Simulation summary

amorphous HfO2 surface with 6.7 OH per square nanometre, recoil ejection of O from the surface, outward normal impulse on the oxygen atom, bound to the surface via 3 hafnium neighbors and recessed 3.17 Å from the highest atom, recoil energy 12.65 eV, one trajectory in a 1.19 nm² cell at 0 K
functional: r2SCAN molecular dynamics
remark: a learned potential made the glass
sphere-integrated magnetic moment on the O after 4.44 fs: 0.00 Bohr magnetons
sphere-integrated magnetic moment on the O after 9.31 fs: 0.00 Bohr magnetons
sphere-integrated magnetic moment on the O after 14.03 fs: 0.00 Bohr magnetons
sphere-integrated magnetic moment on the O after 20.72 fs: 0.68 Bohr magnetons
sphere-integrated magnetic moment on the O after 28.37 fs: 0.74 Bohr magnetons
sphere-integrated magnetic moment on the O after 35.28 fs: 1.01 Bohr magnetons

initially bare cubic TaN(100), then modified (added O: 7.8 per nm²), recoil ejection of O from the surface, outermost O atom with 2 O-Ta bonds to the surface, 11.1 eV recoil along the outward surface normal, 0.77 nm² cell, 0 K, single trajectory
functional: r2SCAN molecular dynamics
sphere-integrated magnetic moment on the O after 4.75 fs: 0.00 Bohr magnetons
sphere-integrated magnetic moment on the O after 10.06 fs: 0.00 Bohr magnetons
sphere-integrated magnetic moment on the O after 15.41 fs: 0.45 Bohr magnetons
sphere-integrated magnetic moment on the O after 23.36 fs: 0.97 Bohr magnetons
sphere-integrated magnetic moment on the O after 32.78 fs: 1.12 Bohr magnetons
sphere-integrated magnetic moment on the O after 43.34 fs: 1.20 Bohr magnetons